{"compound": "trigonal ordered Hf0.25Zr0.75S0.25Te1.75", "space_group": "P3m1", "system": "(0001) plane strained biaxially by -1.6%", "method": "rev-vdW-DF2", "density of states within about 0.4 eV of the Fermi level [states/eV per atom]": 0.355, "energy relative to the unstrained cell [meV/atom]": 3.580, "mean in-plane stress, positive in tension [GPa]": -1.283}
{"compound": "monoclinic Lu3Ru2Zn4", "space_group": "C2/m", "method": "r²SCAN", "density of states within about 0.2 eV of the Fermi level [states/eV per atom]": 0.445, "shear modulus (Hill average) [GPa]": 33.90, "Young's modulus (Hill average) [GPa]": 90.87, "Poisson's ratio (Hill average)": 0.340, "longitudinal speed of sound in a polycrystal [km/s]": 3.709, "transverse speed of sound in a polycrystal [km/s]": 1.826}